Zr2TiNi in P4mm was studied in MACE-MPA-0 (machine-learned potential), where its cell volume per atom equals 18 Å3/atom. GeSi8C in #8 was studied in SevenNet-0 (machine-learned potential), where its cell volume per atom equals 19 Å3/atom. intermetallic MgTiIrAl in #216 was studied in PBEsol, where its cell volume per atom equals 15 Å3/atom. Within PBEsol, intermetallic Mn2FeCo5Ni12 in #6 is found to have a cell volume per atom of 11 Å3/atom. intermetallic SrCaMg in #2 was studied in PET-OMat-S (machine-learned potential), where its cell volume per atom equals 40 Å3/atom. intermetallic PtAu in #194 was studied in EAM (force field), where its cell volume per atom equals 16 Å3/atom. Ag2SiSe3 in P21/c was studied in HSE06, where its cell volume per atom equals 25 Å3/atom. RuTeSe in P2/m was studied in r2SCAN, where its cell volume per atom equals 21 Å3/atom.